Calculated properties

process e⁻ + Ru(NH3) → Ru⁻ + NH3 (DEA, gas phase) by B2GP-PLYP-D3(BJ)//ωB97X-D3(BJ) (remark: not checked against measurements; a ground state's spin is unsure; an atom's spin-orbit lowering may be too small) => thermochemical threshold E_th(0 K) -0.47 eV
gas-phase dissociative ionization e⁻ + Ru(dmbd)(CO)3 → Ru(dmbd)(CO)2⁺ + CO + 2 e⁻, dmbd: 2,3-dimethylbutadiene by B2GP-PLYP-D3(BJ)//ωB97X-D3(BJ) (remark: not checked against measurements) => thermochemical threshold E_th(0 K) 9.06 eV
gas-phase dissociative ionization e⁻ + SnCp2 → SnCp⁺ + Cp + 2 e⁻ by ωB97M-V//ωB97X-D3(BJ) (remark: not checked against measurements) => thermochemical threshold E_th(0 K) 7.82 eV
gas-phase dissociative electron attachment e⁻ + HfCl3(dmp) → HfCl3 + dmp⁻, dmp: 3-dimethylaminopropyl by ωB97M-V//ωB97X-D3(BJ) (remark: not checked against measurements) => thermochemical threshold E_th(0 K) 4.18 eV
gas-phase dissociative electron attachment e⁻ + SiF3(NHtBu) → SiF3 + NHtBu⁻ by ωB97M-V//ωB97X-D3(BJ) (remark: not checked against measurements) => thermochemical threshold E_th(0 K) 4.21 eV
gas-phase ion-pair formation e⁻ + Cu(acac)(SMe2) → Cu(SMe2)⁺ + acac⁻ + e⁻, acac: acetylacetonato by r2SCAN-D4//ωB97X-D3(BJ) (remark: not checked against measurements) => thermochemical threshold E_th(0 K) 7.39 eV
WS + Cl⁺ + 2e⁻ channel in the electron ionization of gas-phase WSCl by r2SCAN-D4//ωB97X-D3(BJ) (remark: not checked against measurements; a ground state's spin is unsure) => thermochemical threshold E_th(0 K) 18.20 eV
gas-phase dissociative electron attachment e⁻ + GaMe2(Me-amd) → GaMe(Me-amd)⁻ + CH3, Me-amd: N,N'-dimethylacetamidinato by r2SCAN-D4//ωB97X-D3(BJ) (remark: not checked against measurements) => thermochemical threshold E_th(0 K) 2.28 eV
the gas-phase dissociative ionization e⁻ + HfCpMe2 → HfCpMe + CH3⁺ + 2 e⁻ by ωB97M-V//ωB97X-D3(BJ) (remark: not checked against measurements; spin-contaminated) => thermochemical threshold E_th(0 K) 12.83 eV
ScCl + Cl⁺ + 2e⁻ channel in the electron ionization of gas-phase ScCl2 by B2GP-PLYP-D3(BJ)//ωB97X-D3(BJ) (remark: not checked against measurements; a ground state's spin is unsure) => thermochemical threshold E_th(0 K) 17.84 eV
e + RhOI2 → I + RhOI+ + 2e (dissociative ionization, gas phase) by CCSD(T)//ωB97X-D3(BJ) (remark: not checked against measurements; some of this molecule's thresholds have a large triples correction; includes a large, rough spin-orbit shift; a ground state's spin is unsure) => thermochemical threshold E_th(0 K) 11.16 eV
SiFBr + H⁺ + 2e⁻ channel in the electron ionization of gas-phase SiHFBr by r2SCAN-D4//ωB97X-D3(BJ) (remark: not checked against measurements) => thermochemical threshold E_th(0 K) 15.72 eV
the gas-phase dissociative ionization e⁻ + Rh(NH2)2 → Rh(NH2)⁺ + NH2 + 2 e⁻ by B2GP-PLYP-D3(BJ)//ωB97X-D3(BJ) (remark: not checked against measurements) => thermochemical threshold E_th(0 K) 10.43 eV
gas-phase negative ion formation via e⁻ + AsO2 → AsO⁻ + O by ωB97M-V//ωB97X-D3(BJ) (remark: not checked against measurements) => thermochemical threshold E_th(0 K) 2.23 eV
gas-phase dissociative electron attachment e⁻ + SiF(OMe)3 → SiF(OMe)2⁻ + OCH3 by PBE0-D3(BJ)//ωB97X-D3(BJ) (remark: not checked against measurements) => thermochemical threshold E_th(0 K) 3.45 eV
gas-phase ion-pair dissociation e⁻ + NbF2Cl2 → NbF2Cl⁺ + Cl⁻ + e⁻ by ωB97M-V//ωB97X-D3(BJ) (remark: not checked against measurements) => thermochemical threshold E_th(0 K) 8.85 eV
the gas-phase dissociative electron attachment e⁻ + HF → F + H⁻ by ωB97M-V//ωB97X-D3(BJ) (remark: not checked against measurements) => thermochemical threshold E_th(0 K) 4.98 eV
gas-phase negative ion formation via e⁻ + CH2FO → HCOF⁻ + H, parent molecule: fluoromethoxy radical by r2SCAN-D4//ωB97X-D3(BJ) (remark: not checked against measurements) => thermochemical threshold E_th(0 K) 1.02 eV
gas-phase dissociative ionization e⁻ + FeCp(OH) → Fe(OH)⁺ + Cp + 2 e⁻ by B2GP-PLYP-D3(BJ)//ωB97X-D3(BJ) (remark: not checked against measurements) => thermochemical threshold E_th(0 K) 11.20 eV
the gas-phase dissociative electron attachment e⁻ + CFI3 → CFI2⁻ + I by B2GP-PLYP-D3(BJ)//ωB97X-D3(BJ) (remark: not checked against measurements) => thermochemical threshold E_th(0 K) -0.58 eV
gas-phase dissociative electron attachment e⁻ + c-C4H7F → C4H6F⁻ (SMILES F[C]1CCC1) + H, parent molecule: fluorocyclobutane by CCSD(T)//ωB97X-D3(BJ) (remark: not checked against measurements) => thermochemical threshold E_th(0 K) 3.84 eV
gas-phase negative ion formation via e⁻ + BF2(NH2) → BF(NH2)⁻ + F by B2GP-PLYP-D3(BJ)//ωB97X-D3(BJ) (remark: not checked against measurements) => thermochemical threshold E_th(0 K) 6.92 eV
gas-phase ion-pair formation e⁻ + BEt2 → BEt⁺ (rearranged) + C2H5⁻ + e⁻ by PBE0-D3(BJ)//ωB97X-D3(BJ) (remark: not checked against measurements) => thermochemical threshold E_th(0 K) 11.85 eV
the gas-phase dissociative ionization e⁻ + TiF2Cl2 → TiFCl2⁺ + F + 2 e⁻ by ωB97M-V//ωB97X-D3(BJ) (remark: not checked against measurements) => thermochemical threshold E_th(0 K) 14.62 eV
gas-phase ion-pair dissociation e⁻ + SiBr2 → SiBr⁺ + Br⁻ + e⁻ by r2SCAN-D4//ωB97X-D3(BJ) (remark: not checked against measurements) => thermochemical threshold E_th(0 K) 7.82 eV
the gas-phase ion-pair formation e⁻ + N2F2 → NF⁺ + NF⁻ + e⁻, parent molecule: difluorodiazene by CCSD(T)//ωB97X-D3(BJ) (remark: not checked against measurements) => thermochemical threshold E_th(0 K) 15.93 eV
the gas-phase dissociative ionization e⁻ + CF3OCH3 → CF3OCH2⁺ + H + 2 e⁻, parent molecule: methyl trifluoromethyl ether by r2SCAN-D4//ωB97X-D3(BJ) => thermochemical threshold E_th(0 K) 12.30 eV
H⁻ production by DEA to gas-phase TiH4 with TiH3 as the neutral fragment by CCSD(T)//ωB97X-D3(BJ) (remark: not checked against measurements) => thermochemical threshold E_th(0 K) 1.66 eV
gas-phase negative ion formation via e⁻ + MgBr(NH2) → Mg(NH2)⁻ + Br by B2GP-PLYP-D3(BJ)//ωB97X-D3(BJ) (remark: not checked against measurements) => thermochemical threshold E_th(0 K) 3.23 eV
e + AlF2I → I + AlF2+ + 2e (dissociative ionization, gas phase) by B2GP-PLYP-D3(BJ)//ωB97X-D3(BJ) (remark: not checked against measurements) => thermochemical threshold E_th(0 K) 12.12 eV
gas-phase ion-pair formation e⁻ + GeH3(OMe) → GeH3⁻ + OCH3⁺ (rearranged) + e⁻ by r2SCAN-D4//ωB97X-D3(BJ) (remark: not checked against measurements) => thermochemical threshold E_th(0 K) 9.29 eV
Br⁻ production by DEA to gas-phase SiBr2I2 with SiBrI2 as the neutral fragment by PBE0-D3(BJ)//ωB97X-D3(BJ) (remark: not checked against measurements) => thermochemical threshold E_th(0 K) 0.30 eV